When monoclinic Ga3AsSb2 [Pm, No. 6] is calculated with PBE, the theoretical occupied-unoccupied gap is 0.015 eV.